Zr2SnMoTe8 in P2/m by LDA (remark: not the ground state; doubtful: it includes the strain energy of another functional's geometry) => energy of mixing from ZrMoTe4 and ZrSnTe4 in the P21/m structure 52.26 meV/atom